DFT results

r²SCAN with half a core hole predicts that an O atom (of a hydroxyl; neighbours Ga at 1.87 Å (which has 4 O), Ga at 1.98 Å (5 O); H at 0.983 Å; 0.98 Å from the defect) at interstitial H (charge +1; as a hydroxyl; nearest metals Ga at 2.4 Å, Ga at 2.5 Å, Ga at 2.8 Å, Ga at 3.0 Å and Ga at 3.1 Å) in glassy Ga₂O₃ (remark: such values missed their lab check; a learned potential made the glass; includes a lasting rearrangement of the glass) has a shift of the onset of the O K-edge absorption (relative to the same atom without the defect) of 0.85 eV and a shift of the centroid of the O K-edge absorption (relative to the same atom without the defect) of 1.61 eV.